First-principles data

titanium mononitride (P-62m) by PBEsol+DMFT => largest local d moment surviving at long times in the paramagnet 0.191 Bohr magnetons, largest instantaneous d-electron local moment 1.460 Bohr magnetons, quasiparticle mass enhancement 1.198
Cl2 F1 Rb1 (P4/mmm) by DFT-PBEsol => effective mass of electrons 0.47 m_e
Ti3Nb2Al2 (R-3m) by PET-OMat-S (machine-learned potential) => enthalpy of formation -0.25 eV/atom
F6 Rb3 Sb1 (R3), tin on the antimony site, on 1 of 4 sublattice sites by DFT-PBEsol => total spin magnetic moment of the cell 1 Bohr magnetons, largest local magnetic moment (spin contribution) 0.225 Bohr magnetons
Sb6Se4Te5 (C2/m), sheet, 2 layers by HISS => calculated band gap 0.54 eV
ScAuIn intermetallic (P6<sub>3</sub>/mmc), (10-10)-oriented surface, slab thickness = 4.1 Å by r2SCAN+D3(BJ)-ATM (remark: doubtful: it includes the strain energy of another functional's geometry) => γ<sub>surf</sub> 1.47 J m⁻²
B6 Nb7 S1 (P-1), short dopant–dopant distance by CHGNet 0.3.0 (machine-learned potential) => E<sub>int</sub> of the pair (< 0 for attraction) -0.301 eV
CoNi<sub>3</sub>Cu<sub>4</sub> intermetallic (R3m) by DFT-PBEsol => enthalpy of formation 0.05 eV/atom